First-principles data

HSE06 gives Sr2PmPaS6 in P21/c (remark: 4f levels left out) a theoretical minimum direct energy gap of 3.19 eV, a theoretical band gap including spin-orbit coupling of 2.95 eV and a theoretical lowest direct energy gap with spin–orbit effects of 2.95 eV.
r2SCAN+rVV10 predicts that C<sub>16</sub>H<sub>20</sub>N<sub>8</sub>O<sub>8</sub>Zn in P-1 has an O–H nearest-neighbor distance of 0.97 Å, a N–H nearest-neighbor distance of 1.03 Å, a C–H nearest-neighbor distance of 1.08 Å, a C–O nearest-neighbor distance of 1.25 Å, a C–N nearest-neighbor distance of 1.33 Å and a Zn–N nearest-neighbor distance of 2.11 Å.